We ran r2SCAN+rVV10 on rescaled rev-vdW-DF2 geometries on Ag in place of one Al atom 4.2 Å below the Al/Ni-terminated NiAl(110) surface (remark: the same calculation in rev-vdW-DF2 missed its lab check on pure metals) and found that its substitution energy (Ag taken from solid Ag, Al returned to solid Al) is 1.91 eV.

When Br in place of one Cu atom 2.5 Å below the Cu(110) surface is calculated with rev-vdW-DF2 (remark: this method missed its lab check on pure metals), the substitution energy (Br taken from gaseous HBr minus ½ H2, Cu returned to solid Cu) is 2.08 eV and the segregation energy (from the like site 3.7 Å deep, negative if this site is favored) is -0.09 eV.

When one Br atom filling a monovacancy 1.8 Å beneath the Ir(100) surface (Br relaxes off the site) is calculated with rev-vdW-DF2 (remark: this method missed its lab check on pure metals; the real surface reconstructs, unlike this one; metastable, as the impurity lies over 1 eV lower away from the site), the substitution energy (Br taken from gaseous HBr minus ½ H2, Ir returned to solid Ir) is 3.91 eV and the segregation energy (from the like site 3.8 Å deep, negative if this site is favored) is -0.77 eV.

We ran rev-vdW-DF2 on Cl in place of one Al atom in the top plane of the Al-terminated Al3Ti(110) surface (Cl relaxes off the site) (remark: this method missed its lab check on pure metals) and found that its substitution energy (Cl taken from gaseous HCl minus ½ H2, Al returned to solid Al) is -0.52 eV and its segregation energy (from the like site 5.4 Å deep, negative if this site is favored) is -2.56 eV.

When the O_Al defect 2.5 Å beneath the Al/Sc-terminated (111) surface of Al3Sc (O relaxes off the site) is calculated with BEEF-vdW on rescaled rev-vdW-DF2 geometries (remark: the same calculation in rev-vdW-DF2 missed its lab check on pure metals; metastable, as the impurity lies lower away from the site), the substitution energy (O taken from gaseous H2O minus H2, Al returned to solid Al) is 0.38 eV and the segregation energy (from the like site 4.9 Å deep, negative if this site is favored) is -0.21 eV.

We ran rev-vdW-DF2 on O in place of one N atom 2.1 Å below the TiN(100) surface (remark: this method missed its lab check on pure metals; run without spin, though it may be magnetic) and found that its substitution energy (O taken from gaseous H2O minus H2, N returned to gaseous NH3 minus 3/2 H2) is 0.33 eV.

We ran BEEF-vdW on rescaled rev-vdW-DF2 geometries on Ag substituting for one Al atom at a depth of 5.8 Å in Al-terminated RuAl(100) (remark: the same calculation in rev-vdW-DF2 missed its lab check on pure metals) and found that its substitution energy (Ag taken from solid Ag, Al returned to solid Al) is 3.58 eV.

When Rh in place of one Si atom 4.5 Å below the Si-terminated CoSi2(111) surface is calculated with RPBE on rescaled rev-vdW-DF2 geometries (remark: the same calculation in rev-vdW-DF2 missed its lab check on pure metals; the thin clean slab is slightly more stable with its upper planes slid), the substitution energy (Rh taken from solid Rh, Si returned to solid Si) is 0.20 eV and the segregation energy (from the like site 6.1 Å deep, negative if this site is favored) is -0.02 eV.

When one P-for-Al substitution 2.3 Å deep in θ-CuAl2(001) with Al termination is calculated with RPBE on rescaled rev-vdW-DF2 geometries (remark: the same calculation in rev-vdW-DF2 missed its lab check on pure metals), the substitution energy (P taken from gaseous PH3 minus 3/2 H2, Al returned to solid Al) is 0.82 eV and the segregation energy (from the like site 4.7 Å deep, negative if this site is favored) is 0.02 eV.

We ran RPBE on rescaled rev-vdW-DF2 geometries on the Si/Ti-terminated (131) surface of C54-structured TiSi2 containing one N-on-Si point defect at a depth of 0.5 Å (axes a < b < c) (remark: the same calculation in rev-vdW-DF2 missed its lab check on pure metals; metastable, as a structure with a displaced host atom lies lower) and found that its substitution energy (N taken from gaseous NH3 minus 3/2 H2, Si returned to solid Si) is 1.50 eV and its segregation energy (from the like site 4.6 Å deep, negative if this site is favored) is -1.48 eV.

We ran rev-vdW-DF2 on a single Ge-for-Mo substitution in the uppermost atomic plane of Mo(111) (remark: this method missed its lab check on pure metals) and found that its substitution energy (Ge taken from solid Ge, Mo returned to solid Mo) is -1.78 eV and its segregation energy (from the like site 5.2 Å deep, negative if this site is favored) is -2.19 eV.

We ran RPBE on rescaled rev-vdW-DF2 geometries on a single W-for-Rh substitution in the uppermost atomic plane of Rh(100) (remark: the same calculation in rev-vdW-DF2 missed its lab check on pure metals) and found that its substitution energy (W taken from solid W, Rh returned to solid Rh) is -0.03 eV and its segregation energy (from the like site 3.7 Å deep, negative if this site is favored) is 0.81 eV.

When the Br_Al defect 4.1 Å beneath the Al/Co-terminated (110) surface of CoAl is calculated with RPBE on rescaled rev-vdW-DF2 geometries (remark: the same calculation in rev-vdW-DF2 missed its lab check on pure metals), the substitution energy (Br taken from gaseous HBr minus ½ H2, Al returned to solid Al) is 5.93 eV.

When one titanium atom incorporated on the silicon sublattice of CoSi at 0.6 Å below the Co/Si-terminated (100) face is calculated with RPBE on rescaled rev-vdW-DF2 geometries (remark: the same calculation in rev-vdW-DF2 missed its lab check on pure metals; the clean slab may be magnetic), the substitution energy (Ti taken from solid Ti, Si returned to solid Si) is 0.00 eV.

When one B atom filling a monovacancy 0.3 Å beneath the Ru(10-11) surface is calculated with RPBE on rescaled rev-vdW-DF2 geometries (remark: the same calculation in rev-vdW-DF2 missed its lab check on pure metals), the substitution energy (B taken from gaseous BH3 minus 3/2 H2, Ru returned to solid Ru) is -0.45 eV and the segregation energy (from the like site 4.4 Å deep, negative if this site is favored) is -1.48 eV.

We ran rev-vdW-DF2 on P in place of one Al atom 5.3 Å below the Al-terminated Al3Ta(110) surface (remark: this method missed its lab check on pure metals) and found that its substitution energy (P taken from gaseous PH3 minus 3/2 H2, Al returned to solid Al) is 0.35 eV.